ScAlO3 in #185 was studied in hybrid DFT (HSE06), where its heat of formation equals -3.4 eV per atom.